Calculated properties

At the GGA-PBEsol level, BaSr3Au4Sn4 (C2/m) shows a ΔEf of -0.71 eV/atom. At the AM05 level, Pt4NiCo5 (Cmmm) (remark: doubtful: it includes the strain energy of another functional's geometry) shows a ΔEf of -0.03 eV/atom. At the GGA-PBEsol level, VIr3 (P63/mmc) shows a ΔEf of -0.51 eV/atom. At the r²SCAN level, TiMo2Al (F-43m) shows a ΔEf of -0.23 eV/atom. At the vdW-DF3-opt2 level, In8Se (I4/mmm) (remark: doubtful: it includes the strain energy of another functional's geometry) shows a ΔEf of -0.06 eV/atom. At the r²SCAN level, LiCuAg2Cl4 (I-42m) shows a ΔEf of -0.94 eV/atom. According to OFR2, Ta3NbRu4 (P4/mmm) (remark: doubtful: it includes the strain energy of another functional's geometry) has a ΔEf of -0.28 eV/atom. At the HSE06 level, Y4Po3Te (Pm-3m) shows a ΔEf of -1.23 eV/atom.